## monoclinic K2AuF4 in C2/m
PBE+D3(BJ) results
remark: doubtful: it includes the strain energy of another functional's geometry
formation energy per atom: -1.94 eV per atom